substitutional N at the O site with added H near the interface between amorphous Al2O3 and bixbyite In2O3(001), 0.1 Å into the bixbyite In2O3 from interface 1; TASK (remark: one site in one model; one charge is only metastable; the passivant doesn't stay bonded at the defect; the same calculation in HSE06 missed its lab check); transition level above valence band of bixbyite In2O3 (+1/0) -0.15 eV